{"compound": "ordered CuSe0.5Te0.5", "space_group": "#187", "method": "PET-OMat-S (machine-learned potential)", "shear modulus (Hill average) [GPa]": 9.46, "Young's modulus (Hill average) [GPa]": 27.29, "Poisson's ratio (Hill average)": 0.443, "longitudinal speed of sound in a polycrystal [km/s]": 3.548, "transverse speed of sound in a polycrystal [km/s]": 1.138, "elastic Debye temperature [K]": 144.7}